Simulation summary

* Ce-doped polar orthorhombic Hf0.5Zr0.5O2 (Pca2₁) with Ce on 12.5% of cation sites, epitaxial constraint: polar phase (111), biaxial strain -2%, orientation of lowest energy for this phase, 1 SQS, Hf14Zr14Ce4O64: r2SCAN+rVV10 (remark: not checked against measurements) min(apc, bpc, cpc) 5.073 Å, middle pseudocubic lattice parameter 5.096 Å, longest cell edge in the pseudocubic setting 5.236 Å
* cubic molybdenum (Mo) (space group Im-3m, No. 229), Ru substituting for Mo at a ⟨100⟩ edge dislocation, ⟨100⟩(011) slip system, dislocation line along ⟨011⟩, one defect every 8.9 Å along the dislocation: RPBE on PBEsol geometries (remark: the same calculation in r2SCAN missed its lab check in other metals) dislocation binding energy Eb (Eb > 0 means attraction) 1.13 eV
* amorphous In-Zn oxide (In:Zn = 1:2), Zn atom (bonded to 4 O; 3.34 Å from the defect) at an O vacancy holding two H (charge 0; as two H on metals; the missing O was bonded to 2 In and 2 Zn; nearest metals Zn at 1.9 Å, In at 2.4 Å, Zn at 2.6 Å, In at 2.8 Å and Zn at 3.0 Å): r2SCAN (remark: not checked against measurements; a learned potential made the glass; with the core hole its sign may differ) Zn 1s binding energy shift in the initial-state approximation, relative to the Zn mean in the pristine film -0.07 eV, ΔEB(Zn 1s, initial state) with respect to the same site in the defect-free cell -0.05 eV
* a Si dangling bond (backed by three O) near the interface of SiO2 on the polar faces of 4H-SiC, 4.6 Å into the amorphous SiO2 from interface 1, the Si face, (0001), of 4H-SiC against SiO2, total charge 0, reaction: Si-H + H2S → Si-SH + H2: r2SCAN + transition-state theory with a kT/h prefactor (remark: one path at one site in one model; an end point may not be fully relaxed; the path dips below its end; the products have a lower arrangement; not checked against measurements) log10 kr (s⁻¹, ZPE-corrected, T = 125 °C) -15.6, log10 kr (s⁻¹, ZPE-corrected, T = 400 °C) -3.7